Crystal, Space group, Case, Theory, Remark, Work function [eV], experiment
IrPdGe (iridium palladium germanide), "P4/nmm, no. 129", "(100) slab, 5.8 Å thick layer", GGA-PBE, -, 4.86, -
iron diantimonide(001) slab, "Pnnm, no. 58", 7.8 Å thick layer, r²SCAN, doubtful, 4.38, -
CrFe₂ intermetallic, "P-3m1, no. 164", "(10-10) slab, 13.7 Å thick layer", GGA-PBEsol, -, 4.56, -
Hf₄AuCu intermetallic, "C2/m, no. 12", "(100) slab, 17.2 Å thick layer", GGA-PBE, -, 3.92, -
TiGaSb (titanium gallium antimonide), "Fdd2, no. 43", "(100) slab, 5.3 Å thick layer", rev-vdW-DF2, -, 4.60, -
SnCuO₂ (tin copper oxide), "P4mm, no. 99", "sheet, 3-layer", PBE+D3+U+SOC, doubtful, 5.20, -
alpha-zirconium(11-20) slab, "P6₃/mmc, no. 194", 9.6 Å thick layer, GGA-PBEsol, -, 3.18, Zr (P63/mmc): work function 4.12 eV (thermionic emission)
NiSi2P3, -, "(010) film, about 11 Å thick (on the ordered crystal's own axes)", rev-vdW-DF2, -, 5.70, -
ZrTe2, P-3m1, "sheet, 1 layer", r²SCAN+D3(BJ)+SOC, -, 4.89, -
Pt₂Ge₃ (platinum germanide), "Pnma, no. 62", "(001) slab, 9.3 Å thick layer", GGA-PBEsol, -, 4.69, -
TiRuAgAl intermetallic, "F-43m, no. 216", "(110) slab, 4.4 Å thick layer", GGA-PBE, -, 4.28, -
AuAl, -, "(100) film, about 13 Å thick", GGA-PBE, -, 4.34, -